Calculated properties

Within RPBE, N diffusion along the Σ13 (31-40)[0001] symmetric tilt grain boundary in hcp Ru (remark: the same calculation in r2SCAN missed its lab check) is found to have a substitutional nitrogen energy relative to the most stable nitrogen state there of 0.85 eV and a ΔE(N_i) relative to the most stable N state there of 0.00 eV.